Simulation summary

r²SCAN+rVV10 run on L12 NbIr₃ (111)/hexagonal AlN (112̄0) junction (remark: this method failed a lab check: work of separation) finished: work of separation = 2.89 J/m^2
r²SCAN+rVV10 run on fcc Pt (110)/tetragonal Sm₂O₂Te (103) junction finished: shortest distance across the interface = 2.10 Å, interfacial dipole energy = 1.74 eV
r²SCAN+rVV10 with HSE06 band edges run on Fd-3m Ge(110) on Pnma La2TiO5(001) finished: valence band offset of Ge with respect to La₂TiO₅ = 3.45 eV, conduction band offset of Ge with respect to La₂TiO₅ = -0.973 eV
GGA-PBEsol run on Mg2Pd5P2 (P4/mmm) finished: volumetric mass density = 7.87 g cm⁻³, energy above the convex hull of competing phases = -14 meV/atom, density of states at the Fermi level = 0.19 per eV per atom
r²SCAN+rVV10 with HSE06 band edges run on Ta (110)/ML Sb₂Te₃ contact (remark: the sheet didn't stay whole; this method failed a lab check: a barrier's change between two contacts, against spectra) finished: n-type Schottky barrier = -0.151 eV, p-type Schottky barrier = 0.885 eV
r²SCAN run on Ir₄Zn₂GaAl (P4/mmm, No. 123) finished: bulk modulus K = 243 GPa
r²SCAN+rVV10 with HSE06 band edges run on hexagonal AlN (101̄0)/monoclinic Nb₂O₅ (001), coincidence cell 2 finished: valence band offset of AlN with respect to Nb₂O₅ = 1.97 eV, conduction band offset of AlN with respect to Nb₂O₅ = 3.51 eV
r²SCAN run on ZrReSi (P4₁22, No. 91), (211) surface plane finished: surface energy σ = 2.12 J/m^2
r²SCAN run on CaZnHf₂O₆ (R3̄, No. 148) finished: cell volume per atom = 12.5 Å³/atom
r²SCAN+rVV10 with HSE06 band edges run on P-4m2 InGaSb2(100) [zincblende (110)] on F-43m GaSb(110) finished: valence band offset of InGaSb₂ with respect to GaSb = 0.0979 eV, conduction band offset of InGaSb₂ with respect to GaSb = -0.404 eV
r²SCAN+rVV10 with HSE06 band edges run on tetragonal BiOCl (001)/cubic Cu₃NbSe₄ (110), coincidence cell 2 finished: valence band offset of BiOCl with respect to Cu₃NbSe₄ = -3.37 eV, conduction band offset of BiOCl with respect to Cu₃NbSe₄ = -2.15 eV
r²SCAN run on ZnIn₂SnN₄ (Pmn2₁, No. 31) finished: volumetric mass density = 6.72 g cm⁻³, energy above the convex hull of competing phases = 6 meV/atom, cohesive energy E_c = 3.67 eV atom⁻¹
a dielectric-dependent hybrid+SOC run on NaTa0.25Sb0.75O3/PbTi0.5Ge0.5O3 on NdGaO3(001) (remark: this method failed a lab check: barrier for electrons) finished: conduction band offset of PbTi₀.₅Ge₀.₅O₃ with respect to NaTa₀.₂₅Sb₀.₇₅O₃ = 0.569 eV
r²SCAN+rVV10 run on orthorhombic LaYO₃ (110)/6H SiC (0001)A junction, coincidence cell 2 finished: work of separation = 2.95 J/m^2, shortest distance across the interface = 1.66 Å, interfacial dipole energy = -2.09 eV
r²SCAN+rVV10 run on D022 NbGa₃ (001)/cubic ZnS (100) junction finished: shortest distance across the interface = 2.62 Å, interfacial dipole energy = 0.196 eV
r²SCAN+rVV10 run on monoclinic Al₂O₃ (100)/tetragonal AgAlS₂ (101) junction finished: work of separation = 0.670 J/m^2, shortest distance across the interface = 1.84 Å, interfacial dipole energy = -1.76 eV
r²SCAN+rVV10 with HSE06 band edges run on film of hexagonal NbN (101̄0) on cubic CaS (100) (remark: this method failed a lab check: a barrier's change between two metals on one substrate) finished: n-type Schottky barrier = 3.01 eV, p-type Schottky barrier = 0.387 eV
HSE06+SOC run on In0.1875Ga0.8125As0.25Sb0.75/AlAs0.0625Sb0.9375 on GaSb(001) finished: conduction band offset of AlAs₀.₀₆₂₅Sb₀.₉₃₇₅ with respect to In₀.₁₈₇₅Ga₀.₈₁₂₅As₀.₂₅Sb₀.₇₅ = 0.789 eV, valence band offset of In₀.₁₈₇₅Ga₀.₈₁₂₅As₀.₂₅Sb₀.₇₅ with respect to AlAs₀.₀₆₂₅Sb₀.₉₃₇₅ = 0.399 eV, theoretical E_g(In₀.₁₈₇₅Ga₀.₈₁₂₅As₀.₂₅Sb₀.₇₅) = 0.313 eV, theoretical E_g(AlAs₀.₀₆₂₅Sb₀.₉₃₇₅) = 1.50 eV
r²SCAN+rVV10 run on WSSe on MoSSe finished: interlayer binding energy per unit area = 17.8 meV/Å^2, interlayer separation = 3.58 Å, interface dipole potential step = -0.0220 eV
r²SCAN+rVV10 run on monoclinic MgMoO₄ (110)/InSe (0001) (P6₃/mmc) junction finished: work of separation = 0.253 J/m^2, shortest distance across the interface = 3.19 Å, interfacial dipole energy = 0.0703 eV
r²SCAN+rVV10 run on Pm-3m NbIr3(100) on F-43m CuI(100) finished: shortest distance across the interface = 2.58 Å, interfacial dipole energy = -0.513 eV
r²SCAN+rVV10 with HSE06 band edges run on cubic NaCl (110)/palmierite-type Ba₃V₂O₈ (011̄2), coincidence cell 2 finished: valence band offset of NaCl with respect to Ba₃V₂O₈ = 0.0741 eV, conduction band offset of NaCl with respect to Ba₃V₂O₈ = 1.42 eV
r²SCAN+rVV10 run on cubic Na₂S (111)/cubic Si (111) junction finished: shortest distance across the interface = 2.24 Å
r²SCAN run on DyNiAl₂ (Cmcm, No. 63) finished: shear modulus of elasticity = 64 GPa, Young modulus = 158 GPa